LAK on r²SCAN geometries predicts that an O atom (bonded to 1 In, 1 Ga and 1 Zn; 3.92 Å from the defect) at interstitial H (charge -1; as H on metal; nearest metals Zn at 1.7 Å, Zn at 1.7 Å, Zn at 2.6 Å, Zn at 2.8 Å and Zn at 3.3 Å) in a-InGaZnO4 (remark: such values missed their lab check; a learned potential made the glass; usually not the lowest form at this charge; includes a lasting rearrangement of the glass; the sign means little, as η is near 1) has a ¹⁷O quadrupole coupling C_Q (eQV_zz/h) of 5.04 MHz.

r²SCAN gives an O atom (bonded to 2 Ga and 1 Zn; to 1 In, 1 Ga and 1 Zn without the defect; 1.89 Å from the defect) at an O vacancy holding one H (charge -1; as H on metal; the missing O was bonded to 2 Ga and 1 Zn; nearest metals Ga at 1.7 Å, Ga at 1.9 Å, Zn at 2.4 Å, Ga at 2.6 Å and Ga at 3.7 Å) in amorphous mixed oxide of indium, gallium and zinc in the atomic proportions 2:1:1 (remark: such values missed their lab check; a learned potential made the glass; the structure isn't a minimum in HSE06; metals trap two of the electrons, and in HSE06 such forms are almost never as stable as charge +1) a ¹⁷O quadrupole coupling C_Q (eQV_zz/h) of -3.35 MHz and a η (EFG) of 0.47.

r²SCAN predicts that an O atom (bonded to 1 Ga and 3 Zn at 1.90 to 2.02 Å) in amorphous mixed oxide of indium, gallium and zinc in the atomic proportions 1:3:6 (melt-quench model no. 4, without defects) (remark: such values missed their lab check; a learned potential made the glass) has a ¹⁷O quadrupole coupling C_Q (eQV_zz/h) of -2.49 MHz and a η (EFG) of 0.50.

LAK on r²SCAN geometries predicts that an O atom (bonded to 2 In and 2 Zn; 3.53 Å from the defect) at an O vacancy (charge 0; the missing O was bonded to 1 In and 3 Zn; nearest metals In at 1.7 Å, Zn at 1.8 Å, Zn at 1.9 Å, Zn at 2.3 Å and Zn at 3.4 Å) in a-InZnO (In:Zn = 1:3) (remark: such values missed their lab check; a learned potential made the glass) has a ¹⁷O quadrupole coupling C_Q (eQV_zz/h) of 2.72 MHz.

r²SCAN predicts that an O atom (bonded to 1 In, 1 Ga and 1 Zn; 3.33 Å from the defect) at an O vacancy (charge +2; the missing O was bonded to 1 In, 1 Ga and 1 Zn; nearest metals Zn at 2.0 Å, Ga at 2.5 Å, In at 2.5 Å, Zn at 3.2 Å and Ga at 3.6 Å) in amorphous mixed oxide of indium, gallium and zinc in the atomic proportions 4:2:3 (remark: such values missed their lab check; a learned potential made the glass) has a ¹⁷O quadrupole coupling C_Q (eQV_zz/h) of 3.29 MHz and a η (EFG) of 0.21.

LAK on r²SCAN geometries gives an O atom (bonded to 3 In and 1 Ga; 3.05 Å from the defect) at an O vacancy holding one H (charge +1; as H on metal; the missing O was bonded to 4 In; nearest metals In at 2.2 Å, In at 2.3 Å, In at 2.4 Å, In at 2.5 Å and In at 3.7 Å) in a-InGaO (In:Ga = 1:1) (remark: such values missed their lab check; a learned potential made the glass) a ¹⁷O quadrupole coupling C_Q (eQV_zz/h) of 1.71 MHz.

r²SCAN with semicore states gives an O atom (bonded to 3 In at 2.07 to 2.16 Å) in amorphous mixed oxide of indium, gallium and zinc in the atomic proportions 5:1:3 (melt-quench model no. 2, without defects) (remark: such values missed their lab check; a learned potential made the glass) a ¹⁷O quadrupole coupling C_Q (eQV_zz/h) of 4.09 MHz.

r²SCAN with semicore states predicts that an O atom (bonded to 1 In and 2 Ga at 1.84 to 2.19 Å) in amorphous mixed oxide of indium, gallium and zinc in the atomic proportions 1:3:2 (melt-quench model no. 5, without defects) (remark: such values missed their lab check; a learned potential made the glass) has a ¹⁷O quadrupole coupling C_Q (eQV_zz/h) of 4.35 MHz.

HSE06 on r²SCAN geometries gives an O atom (bonded to 4 Zn; 3.64 Å from the defect) at an O vacancy holding one H (charge -1; as H on metal; the missing O was bonded to 1 Ga and 2 Zn; nearest metals Ga at 1.9 Å, Zn at 2.0 Å, Zn at 2.5 Å, Zn at 3.5 Å and Zn at 3.6 Å) in amorphous mixed oxide of indium, gallium and zinc in the atomic proportions 1:1:4 (remark: such values missed their lab check; a learned potential made the glass; metals trap two of the electrons, and in HSE06 such forms are almost never as stable as charge +1; includes a lasting rearrangement of the glass) a ¹⁷O quadrupole coupling C_Q (eQV_zz/h) of 2.93 MHz.

r²SCAN predicts that an O atom (bonded to 3 In and 1 Zn; 3.29 Å from the defect) at interstitial H (charge -1; as a hydroxyl; nearest metals Zn at 2.4 Å, Zn at 2.6 Å, Zn at 2.7 Å, Zn at 2.7 Å and Zn at 2.9 Å) in a-InZnO (In:Zn = 1:1) (remark: such values missed their lab check; a learned potential made the glass; it may ionize in a larger cell; metals trap two of the electrons, and in HSE06 such forms are almost never as stable as charge +1; includes a lasting rearrangement of the glass) has a ¹⁷O quadrupole coupling C_Q (eQV_zz/h) of 2.04 MHz and a η (EFG) of 0.63.

HSE06 on r²SCAN geometries gives an O atom (bonded to 3 Ga at 1.84 to 1.95 Å) in a-Ga2O3 (melt-quench model no. 1, without defects) (remark: such values missed their lab check; a learned potential made the glass) a ¹⁷O quadrupole coupling C_Q (eQV_zz/h) of 5.78 MHz.

LAK on r²SCAN geometries predicts that an O atom (bonded to 1 Ga and 3 Zn; to 1 Ga and 2 Zn without the defect; 3.31 Å from the defect) at an O vacancy holding two H (charge 0; as two H on metals; the missing O was bonded to 2 Ga and 1 Zn; nearest metals Ga at 1.8 Å, Zn at 2.0 Å, Zn at 2.5 Å, Zn at 2.6 Å and Zn at 3.5 Å) in a-GaZnO (Ga:Zn = 1:2) (remark: such values missed their lab check; a learned potential made the glass; includes a lasting rearrangement of the glass) has a ¹⁷O quadrupole coupling C_Q (eQV_zz/h) of 3.90 MHz.